r²SCAN+rVV10 run on Ca2PbCdCl8 (P2/m) finished: electron band mass = 1.70 mₑ
r²SCAN+rVV10 run on PdSe2 (P21/c) finished: shear elastic modulus = 21.0 GPa, elastic modulus (E) = 54.0 GPa, Poisson's ratio ν = 0.29, D_calc = 6.68 g/cc, B = 31.4 GPa, universal anisotropy factor AU = 12; vs lab value: PdSe2 (distorted pyrite-type orthorhombic, Pbca): density = 6.77 g/cm³